formula & space group & system & functional & DOS within ~0.4 eV of E$_{F}$ [states/eV per atom] \\
\hline
SrCu2SnSb2 & P-3m1 & Ge substituting for Sb, 1 in 8 & HISS & 0.182 \\